When Ni₄Al₄SnGe [No. 156] is calculated with DFT (PBE), the ρ is 6.09 g/cm³, the energy above the convex hull of competing phases is 56 meV per atom, the atomization energy per atom is 4.43 eV/atom and the density of states at the Fermi energy is 0.23 per eV per atom.

We ran r2SCAN+rVV10 on TlCuS [No. 129] and found that its ρ is 8.11 g/cm³ and its atomization energy per atom is 3.52 eV/atom.